Calculated properties

Within r2SCAN meta-GGA, the (10-1) CuNiCo6B4 surface (space group Pm, monoclinic) is found to have a surface energy of 2.67 J/m2.
the (112) Cu2ThSi2 surface (space group I4/mmm, tetragonal) was studied in r2SCAN meta-GGA, where its surface energy equals 1.50 J/m2.
Within r2SCAN+rVV10, the (010) CdHgTe2 surface (space group Cmmm, orthorhombic) is found to have a surface energy of 0.26 J/m2.
The (01-15) surface of Na2SnGeI3Br3 (space group R3) was studied in r2SCAN+rVV10, where its surface energy equals 0.23 J/m2.
Within r2SCAN+rVV10, the (001) CuTeSeI surface (space group P21/c, monoclinic) is found to have a surface energy of 0.14 J/m2.
the (111) Pt2MnSc surface (space group P4/mmm, tetragonal) was studied in r2SCAN meta-GGA, where its surface energy equals 1.45 J/m2.
Within r2SCAN meta-GGA, the (100) rock-salt titanium monocarbide surface is found to have a surface energy of 1.78 J/m2. As measured, TiC (Fm-3m) has a mean surface energy of 1.19 J/m² (face).
Within r2SCAN meta-GGA, the (010) V2SiO5 surface (space group P-1, triclinic) is found to have a surface energy of 1.24 J/m2.
the (312) PbZr6Te surface (space group Pm-3, cubic) was studied in r2SCAN+rVV10, where its surface energy equals 1.57 J/m2.
Within r2SCAN meta-GGA, the (10-11) SnRu4Sc3 surface (space group R3, rhombohedral) is found to have a surface energy of 1.33 J/m2.
Within r2SCAN meta-GGA, the (001) Cu3Ni2Fe3 surface (space group P4/mmm, tetragonal) is found to have a surface energy of 1.75 J/m2.
the (0001) Sr2Na2N surface (space group P-3m1, trigonal) (same facet, different termination) was studied in r2SCAN meta-GGA, where its surface energy equals 0.31 J/m2.
The (-321) surface of LiAlGe6 (space group P-1) was studied in r2SCAN+rVV10, where its surface energy equals 1.10 J/m2.
the (110) actinium oxyfluoride surface (space group F-43m, cubic) was studied in r2SCAN meta-GGA, where its surface energy equals 0.81 J/m2.
The (011) surface of LuHO (space group P21/c) was studied in r2SCAN meta-GGA, where its surface energy equals 1.11 J/m2.
the (111) AuSr2Te surface (space group Cmcm, orthorhombic) was studied in r2SCAN+rVV10, where its surface energy equals 0.53 J/m2.
Within r2SCAN+U, the (31-1) surface of K5CuO2(O2) (space group Cc) is found to have a surface energy of 0.29 J/m2.
Within r2SCAN+U, the (111) BFO surface (space group Pna21, orthorhombic) is found to have a surface energy of 0.83 J/m2.
Within r2SCAN meta-GGA, the (10-2) ruthenium tetraphosphide surface (space group C2/c, monoclinic) is found to have a surface energy of 1.25 J/m2.
Within r2SCAN meta-GGA, the (113) PtNiCo2 surface (space group P42/mmc, tetragonal) is found to have a surface energy of 2.24 J/m2.
Within r2SCAN meta-GGA, the (100) NbMgBa2O6 surface (space group Fm-3m, cubic) is found to have a surface energy of 0.94 J/m2.
Within r2SCAN+rVV10, the (110) In8AsP7 surface (space group F-43m, cubic) is found to have a surface energy of 0.83 J/m2.
Within r2SCAN meta-GGA, the (101) ReMoSi2 surface (space group P4mm, tetragonal) is found to have a surface energy of 2.58 J/m2.
Within r2SCAN meta-GGA, the (01-12) surface of TmSiO (space group R-3m) is found to have a surface energy of 1.21 J/m2.